DFT results

Al(CH3CH(CH2)CH3)(iPr-amd) adsorbed on Al/Cu-terminated η2-CuAl(001) (axes b < c < a) (iPr-amd: N,N'-diisopropylacetamidinate) was studied in rev-vdW-DF2, where its Bader net charge Q_ads equals -1.08 e, its ΔΦ_ads at an area of 1.48 nm² per adsorbate equals -0.63 eV and its wavenumber of the stiffest harmonic adsorbate mode equals 3047 cm⁻¹. atomic Cl on Si-terminated tetragonal WSi2(112) with 8.0 Cl per nm² preadsorbed (1.24 nm² cell) was studied in rev-vdW-DF2 (remark: the surface itself rearranges; the layer rearranges into a lower form than its reference; the layer has a lower arrangement that the search missed; may include a further rebuilding of the surface), where its Bader net charge Q_ads equals -0.70 e, its work function shift upon adsorption equals 0.10 eV and its wavenumber of the stiffest harmonic adsorbate mode equals 336 cm⁻¹. N-precovered Ir(111) (3.9 N per nm²) with adsorbed CF3CHO (1.03 nm² cell) was studied in rev-vdW-DF2, where its Bader net charge Q_ads equals -0.53 e, its work function shift upon adsorption equals 0.35 eV and its wavenumber of the stiffest harmonic adsorbate mode equals 2812 cm⁻¹. Within r2SCAN+rVV10, Ti(OiPr)4 adsorbed on Ge(100)-(2×1), with one Cl on each dimer atom (coverage 0.39 per nm², intact) is found to have a sum of the net atomic Bader charges over the adsorbate of 0.02 e and a vacuum energy level shift on adsorption of -0.32 eV. CoH(PF3)4 adsorbed on Co/Si-terminated CoSi(100) precovered with 5.1 CH3 per nm² (1.56 nm² cell) was studied in rev-vdW-DF2 (remark: it may split as it lands), where its Bader net charge Q_ads equals -0.05 e, its work function shift upon adsorption equals 0.04 eV and its wavenumber of the stiffest harmonic adsorbate mode equals 2001 cm⁻¹. Within r2SCAN+rVV10, SiH3N(CH3)2/Au(111) (clean surface) (coverage 0.86 per nm², intact) (remark: the real surface's reconstruction is left out) is found to have a sum of the net atomic Bader charges over the adsorbate of 0.14 e and a Δφ upon adsorption of -0.86 eV. AlEt3 adsorbed on amorphous HfO2 with 6.7 F per nm² (coverage 0.84 per nm², intact) was studied in r2SCAN+rVV10 (remark: one small patch, and a learned potential made the glass; the surface is metastable, as it has a lower form), where its sum of the net atomic Bader charges over the adsorbate equals 0.14 e and its vacuum energy level shift on adsorption equals -0.07 eV. SiH3Cl adsorbed on Si-terminated C54-TiSi2(111) precovered with 4.4 CH3CH(CH3)O per nm² (1.36 nm² cell) was studied in rev-vdW-DF2 (remark: the surface itself rearranges; the layer rearranges into a lower form than its reference; an adsorbed state may be short-lived; the search may have missed a lower arrangement of the layer), where its Bader net charge Q_ads equals 0.00 e, its work function shift upon adsorption equals -0.04 eV and its wavenumber of the stiffest harmonic adsorbate mode equals 2198 cm⁻¹. Within rev-vdW-DF2, SiH3N(CH3)2 adsorbed on Si-terminated PtSi(011) (axes b < a < c) precovered with 3.8 N(CH3)2 per nm² (1.58 nm² cell) is found to have a Bader net charge Q_ads of -0.03 e, a work function shift upon adsorption of -0.38 eV and a wavenumber of the stiffest harmonic adsorbate mode of 3076 cm⁻¹. Al(C2H5)2 adsorbed on the Al/Cu-terminated (101) surface of θ-CuAl2 was studied in rev-vdW-DF2, where its Bader net charge Q_ads equals 0.44 e, its ΔΦ_ads at an area of 1.41 nm² per adsorbate equals -0.13 eV and its wavenumber of the stiffest harmonic adsorbate mode equals 2979 cm⁻¹. MoF5 on Si-precovered (8.9 nm⁻²), Si-terminated Mo3Si(110) (1.35 nm² cell) was studied in rev-vdW-DF2, where its Bader net charge Q_ads equals -1.91 e, its work function shift upon adsorption equals 0.57 eV and its wavenumber of the stiffest harmonic adsorbate mode equals 631 cm⁻¹. Pt(111) with adsorbed CH3C(CH)O was studied in rev-vdW-DF2, where its Bader net charge Q_ads equals -0.17 e, its ΔΦ_ads at an area of 1.29 nm² per adsorbate equals -0.84 eV and its wavenumber of the stiffest harmonic adsorbate mode equals 3063 cm⁻¹. CF2 adsorbed on AlN(10-10), with one OH on each top Al and one H on each top N (coverage 1.08 per nm², intact) was studied in r2SCAN+rVV10 (remark: the surface is metastable, as it has a lower form; at best metastable, as a reacted form is lower in r2SCAN+rVV10), where its sum of the net atomic Bader charges over the adsorbate equals -0.16 e and its vacuum energy level shift on adsorption equals 0.81 eV. CH3O adsorbed on Ru(0001) precovered with 5.9 CO per nm² (1.02 nm² cell) was studied in rev-vdW-DF2, where its Bader net charge Q_ads equals -0.40 e, its work function shift upon adsorption equals -0.32 eV and its wavenumber of the stiffest harmonic adsorbate mode equals 3059 cm⁻¹. acetylacetone (enol) adsorbed on bare α-Al2O3(1-102) (coverage 0.82 per nm², intact) was studied in r2SCAN+rVV10 (remark: at best metastable, as a reacted form is lower in r2SCAN+rVV10), where its sum of the net atomic Bader charges over the adsorbate equals -0.06 e and its vacuum energy level shift on adsorption equals -1.27 eV. SiHI2 on Si-terminated TaSi2(10-12) with 15.7 F atoms per nm² preadsorbed (1.53 nm² cell) was studied in rev-vdW-DF2 (remark: the surface itself rearranges; the layer rearranges into a lower form than its reference; the layer has a lower arrangement that the search missed; the search may have missed a lower arrangement of the layer; may include a further rebuilding of the surface), where its Bader net charge Q_ads equals 0.24 e, its work function shift upon adsorption equals -0.25 eV and its wavenumber of the stiffest harmonic adsorbate mode equals 2202 cm⁻¹. NH2 adsorbed on β-Si3N4(10-10) with 4.5 NH2 and 4.5 NH per nm² (coverage 0.76 per nm², intact) was studied in r2SCAN+rVV10, where its sum of the net atomic Bader charges over the adsorbate equals -0.03 e, its vacuum energy level shift on adsorption equals 0.13 eV and its modulus of the adsorbate's Hirshfeld-projected spin magnetic moment equals 0.95 μ_B. Within rev-vdW-DF2, CH3CH* on Al-terminated Ni2Al3(10-11) is found to have a Bader net charge Q_ads of -1.31 e, a ΔΦ_ads at an area of 1.21 nm² per adsorbate of 0.11 eV and a wavenumber of the stiffest harmonic adsorbate mode of 2941 cm⁻¹. Within r2SCAN+rVV10, EtSH adsorbed on Cu(100), with half a layer of Cl in fourfold hollows (c(2×2)) (coverage 0.99 per nm², intact) is found to have a sum of the net atomic Bader charges over the adsorbate of 0.03 e and a Δφ upon adsorption of -0.34 eV. Within rev-vdW-DF2, Rh(hfac)(CO)2 adsorbed on Rh(211) precovered with 1.1 hfac per nm² (1.78 nm² cell, hfac: hexafluoroacetylacetonate) is found to have a Bader net charge Q_ads of -1.03 e, a work function shift upon adsorption of 0.25 eV and a wavenumber of the stiffest harmonic adsorbate mode of 3070 cm⁻¹. C2H6 on hydroxylated β-Ga2O3(010) carrying 5.8 on-top and 5.8 bridging OH groups per square nanometre (coverage 0.73 per nm², intact) was studied in r2SCAN+rVV10, where its sum of the net atomic Bader charges over the adsorbate equals 0.00 e and its vacuum energy level shift on adsorption equals -0.04 eV. Within r2SCAN+rVV10, HBr adsorbed on GaN(10-10), with one NH2 on each top Ga and one H on each top N (coverage 1.01 per nm², intact) (remark: at best metastable, as a reacted form is lower in r2SCAN+rVV10) is found to have a sum of the net atomic Bader charges over the adsorbate of -0.01 e and a vacuum energy level shift on adsorption of -0.10 eV. cyclo[CCHCHCHCH] adsorbed on Ru/Si-terminated CsCl-type RuSi(110) precovered with 14.4 Si per nm² (0.97 nm² cell) was studied in rev-vdW-DF2, where its Bader net charge Q_ads equals -1.29 e, its work function shift upon adsorption equals -0.09 eV and its wavenumber of the stiffest harmonic adsorbate mode equals 3143 cm⁻¹. W(CO)6 on Si(111) terminated by one CH3 group per surface Si atom (coverage 0.87 per nm², intact) was studied in r2SCAN+rVV10, where its sum of the net atomic Bader charges over the adsorbate equals -0.02 e and its vacuum energy level shift on adsorption equals -0.02 eV.